Calculated properties

| Crystal | Symmetry | Theory | Result |
|---|---|---|---|
| AlGa2Ir3 | P4/mmm | r2SCAN meta-GGA | states at Fermi level with spin-orbit coupling 0.23 per eV per atom |
| SnMnRu2 | P4/mmm | r2SCAN meta-GGA | states at Fermi level with spin-orbit coupling 0.47 per eV per atom |
| Zr2HfYP4 | P2/m | r2SCAN meta-GGA | states at Fermi level with spin-orbit coupling 0.40 per eV per atom; cohesive energy with spin-orbit coupling 5.90 eV/atom |
| CuNi2Hf | Pmmn | r2SCAN meta-GGA | states at Fermi level with spin-orbit coupling 0.47 per eV per atom; cohesive energy with spin-orbit coupling 5.12 eV/atom |
| Th4GeAsTe2 | P2/m | r2SCAN+rVV10 | states at Fermi level with spin-orbit coupling 0.68 per eV per atom |
| WMoRh2 | I4/mmm | r2SCAN meta-GGA | states at Fermi level with spin-orbit coupling 0.45 per eV per atom |
| SnNi4Sr2Ge3 | P-4m2 | r2SCAN meta-GGA | states at Fermi level with spin-orbit coupling 0.57 per eV per atom |
| SrAuIn2Ge | I4mm | r2SCAN meta-GGA | states at Fermi level with spin-orbit coupling 0.22 per eV per atom |
| Ga3IrCa2 | P6_3/mmc | r2SCAN meta-GGA | states at Fermi level with spin-orbit coupling 0.38 per eV per atom |
| CoTa2S5 | Cmcm | r2SCAN+rVV10 | states at Fermi level with spin-orbit coupling 0.14 per eV per atom; cohesive energy with spin-orbit coupling 5.52 eV/atom |
| Cu2Fe3SnP6O24 | P1 | r2SCAN+U | states at Fermi level with spin-orbit coupling 0.22 per eV per atom |
| Pt9RuFe2 | P4/mmm | r2SCAN meta-GGA | states at Fermi level with spin-orbit coupling 0.76 per eV per atom; cohesive energy with spin-orbit coupling 5.31 eV/atom |
| Ni4ZrHf2P4 | Pm | r2SCAN meta-GGA | states at Fermi level with spin-orbit coupling 0.18 per eV per atom; cohesive energy with spin-orbit coupling 5.53 eV/atom |
| InZn3Pt4La2 | P-4m2 | r2SCAN meta-GGA | states at Fermi level with spin-orbit coupling 0.50 per eV per atom |
| SnNiBaGe2 | I4mm | r2SCAN meta-GGA | states at Fermi level with spin-orbit coupling 0.39 per eV per atom |
| Sn3As2Te6 | R-3m | r2SCAN+rVV10 | states at Fermi level with spin-orbit coupling 0.03 per eV per atom |